Li9Ge2 (P-1) by DFT (r2SCAN) => formation enthalpy -0.29 eV per atom